Calculated properties

Q: What does r²SCAN give for sulfur incorporated on the oxygen sublattice (SO) (site 8 of 8) in monoclinic ordered Mg₀.₂₅Zn₀.₇₅WO₄ (No. 3) (1 out of 32)?
A: The ΔE_sub is 3.77 eV.

Q: What does r²SCAN+rVV10 give for cadmium incorporated on the indium sublattice (CdIn) in cubic Cu₆InO₈ (No. 225) (1 out of 4)?
A: The ΔE_sub is 2.18 eV.

Task: estimate the r²SCAN+rVV10 result for tungsten incorporated on the molybdenum sublattice (WMo) in rhombohedral Mo₃Se₄ (No. 148) (1 out of 12).
Answer: ΔE_sub 0.45 eV

Q: What does PET-OMat-S (machine-learned potential) give for magnesium incorporated on the manganese sublattice (MgMn) in tetragonal Mn₂Fe₂Co (No. 139) (1 out of 10)?
A: The ΔE_sub is 1.08 eV.